Calculated properties

formula, case, functional, remark, bare-substrate work function [eV]
bare (111)-oriented aluminum surface, "ordered monolayer of the sulfonic acid C6H6O3S (R-SO3H → RSO3* + ½ H2, R = phenyl), 4.15 molecules per nm², 2 per cell", BEEF-vdW on rev-vdW-DF2 geometries, not checked against measurements, 4.27
bare (110)-oriented tantalum surface, "ordered monolayer of the phosphonic acid C2H7O3P (R-PO(OH)2 → RPO3H* + ½ H2, R = ethyl), 4.35 molecules per nm², 1 per cell", optB88-vdW on rev-vdW-DF2 geometries, not checked against measurements; noisy by about 0.05 eV, 4.99
bare Ir(111), "ordered monolayer of the sulfonic acid C12H26O3S (R-SO3H → RSO3* + ½ H2, R = dodecyl), 4.49 molecules per nm², 2 per cell", rev-vdW-DF2, not checked against measurements, 5.78